SevenNet-0 (machine-learned potential) predicts that YScN2 (P4/mmm) (+2% uniaxial strain along [110]) (remark: without LO-TO splitting) has a highest zone-center phonon frequency of 504 cm-1.